Computed values

Compound & Space group & Theory & Average QTAIM charge of Pd [e] & Average QTAIM charge of Ag [e] & Average QTAIM charge of Au [e] \\
\hline
Pd5AgAu4 & P4/mmm & r2SCAN & 0.03 & 0.13 & -0.07 \\